1. monoclinic hafnium oxide, B_i defect, charge -1, C1 symmetry, atom: the defect's B, with 1 O and 3 Hf as neighbours: r2SCAN on-site force constant along the stiffest axis (all other atoms fixed) 31.9 eV/Å², middle eigenvalue of the on-site force-constant matrix with all other atoms held fixed 16.2 eV/Å², on-site force constant along the softest direction (all other atoms fixed) 6.18 eV/Å²
2. diamond cubic silicon, S_Si–H_i complex, charge +1, C3v symmetry, atom: the defect's H, with 1 Si as neighbours: r2SCAN on-site force constant along the stiffest axis (all other atoms fixed) 14.1 eV/Å², middle eigenvalue of the on-site force-constant matrix with all other atoms held fixed 2.33 eV/Å², on-site force constant along the softest direction (all other atoms fixed) 2.28 eV/Å², EZP(H) − EZP(D) in the harmonic approximation 63 meV
3. 4H-silicon carbide, H_i–N_i complex, 4H polytype, charge +1, Cs symmetry, atom: the defect's H, with 1 C as neighbours: r2SCAN on-site force constant along the stiffest axis (all other atoms fixed) 31.1 eV/Å², middle eigenvalue of the on-site force-constant matrix with all other atoms held fixed 8.05 eV/Å², on-site force constant along the softest direction (all other atoms fixed) 4.25 eV/Å², EZP(H) − EZP(D) in the harmonic approximation 97 meV
4. α-quartz silica (space group #154), C_Si–F_O complex, charge -1, C1 symmetry, atom: the defect's C, with 3 O and 1 Si as neighbours: r2SCAN on-site force constant along the stiffest axis (all other atoms fixed) 36.3 eV/Å², middle eigenvalue of the on-site force-constant matrix with all other atoms held fixed 31.8 eV/Å², on-site force constant along the softest direction (all other atoms fixed) 21.3 eV/Å²
5. alpha-alumina (space group #167), C_O–N_O complex, charge -1, C1 symmetry, atom: the defect's C, with 1 N and 4 Al as neighbours: r2SCAN on-site force constant along the stiffest axis (all other atoms fixed) 36.7 eV/Å², middle eigenvalue of the on-site force-constant matrix with all other atoms held fixed 25.5 eV/Å², on-site force constant along the softest direction (all other atoms fixed) 10.2 eV/Å²
6. β-silicon nitride (space group #176), P_Si–H_i complex, charge 0, Cs symmetry, atom: the defect's H, with 1 N as neighbours: r2SCAN on-site force constant along the stiffest axis (all other atoms fixed) 46.3 eV/Å², middle eigenvalue of the on-site force-constant matrix with all other atoms held fixed 3.90 eV/Å², on-site force constant along the softest direction (all other atoms fixed) 0.50 eV/Å², EZP(H) − EZP(D) in the harmonic approximation 87 meV
7. beta-gallium oxide, F_O–H_i complex, charge 0, at a 3-fold site of O, C1 symmetry, atom: the defect's F, with 3 Ga and 1 H as neighbours: r2SCAN on-site force constant along the stiffest axis (all other atoms fixed) 14.5 eV/Å², middle eigenvalue of the on-site force-constant matrix with all other atoms held fixed 5.80 eV/Å², on-site force constant along the softest direction (all other atoms fixed) 3.19 eV/Å²